DFT results

Calculations on the Ag_Mo-O_i pair in cubic Mo (Im-3m, No. 229) (108-site supercell, pair separation 2.61 Å, 2 common host neighbors, O coordinated by 5 Mo) with RPBE on rescaled r2SCAN geometries (remark: not checked against measurements; the interaction reaches far, so further shells and periodic images may matter) yield a binding energy (positive for attraction) of 0.602 eV.